At the DFT (r2SCAN) level, monoclinic gallium aluminum nitride (GaAl3N4) (Cm) (-1% (001) biaxial strain) shows an effective mass of electrons of 0.29 m₀.
According to PET-OMat-S (machine-learned potential), orthorhombic Fe2CoPt2Ru3 intermetallic (Pmm2) has a softest optical mode frequency at q = 0 (negative if unstable) of 93.95 1/cm.
According to rSCAN, AlBP2 (Pmn21) has a theoretical E_g of 0.73 eV.
At the DFT (PBE) level, SrGaAl2Si (P-3m1) shows an atomic volume of 23.5 Å³/atom.
At the DFT (PBE) level, Nb2WMoO8 (C2/m) shows an E_f of -2.17 eV atom⁻¹.
According to DFT (PBEsol), tetragonal Fe6CoPt intermetallic (P4/mmm) (+0.5% (001) biaxial strain) has a total magnetic moment per atom of 2.26 μ_B/atom.
According to PET-MAD-S 1.6 (machine-learned potential), tetragonal ZrSiS (P4/nmm) (ε_[100] = +1.6%, uniaxial) has a strain-induced change in total energy of 2.553 meV per atom and a uniaxial normal stress (compression negative) of 2.944 GPa.
According to DFT (PBE), cubic titanium phosphide (TiP) (Fm-3m) has a crystallographic density D_x of 4.224 g/cm^3, an average nearest-neighbor distance of 2.493 Å, a unit-cell edge length a of 4.986 Å and an average distance from the P site to its 6 nearest neighbors of 2.493 Å. When TiP (hexagonal, P63/mmc) is measured, the density is 4.27 g/cm³ (theoretical density).
At the DFT (PBE) level, SmFe3Al9 (C2/m) shows an E_f of -0.38 eV atom⁻¹.
According to rev-vdW-DF2, trigonal Mo4Se3Te5 (P3m1) ([1-100]–[0001] shear strain: +2.25%) has a strain-induced change in total energy of 0.683 meV per atom and a τ of 0.336 GPa.
At the PET-OMat-S (machine-learned potential) level, monoclinic cadmium zinc oxide (CdZnO2) (Cm) (relaxed from Cm polymorph 2) shows an E − E(Cm, form 1) of -5.08 meV per atom.
At the MACE-MPA-0 (machine-learned potential) level, tetragonal niobium phosphide (NbP) (I4_1md) (+2% (001) biaxial strain, out-of-plane dimension fixed) shows a strain-induced change in total energy of 17.75 meV per atom and an average in-plane stress (tensile positive) of 8.515 GPa.
At the DFT (r2SCAN) level, trigonal bismuth nickel oxide (Bi3NiO6) (P31c) shows a total magnetic moment per atom of 0.30 μ_B/atom.
At the SCAN level, rhombohedral lead zirconium titanium oxide (Pb2ZrTiO6) (R3m) (remark: doubtful: it includes the strain energy of another functional's geometry) shows an E_f of -2.69 eV atom⁻¹.
According to DFT (PBE), tetragonal lead tungsten oxide (PbWO4) (I4_1/amd) has an elastic stiffness constant C13 of 46.14 GPa, an elastic stiffness constant C33 of 126.0 GPa, an elastic stiffness constant C44 of 14.92 GPa, a Poisson's ratio from the Hill-averaged bulk and shear moduli of 0.373, a polycrystalline longitudinal elastic wave velocity v_l of 3.440 km/s and a transverse acoustic velocity v_T in polycrystalline form of 1.549 km/s.
According to DFT (r2SCAN), Ni3ZnNb2O9 (P3c1) has a theoretical E_g sampled on the k-grid (possibly larger than the full-zone gap, set to 0 when less than 0.1 eV) of 2.37 eV.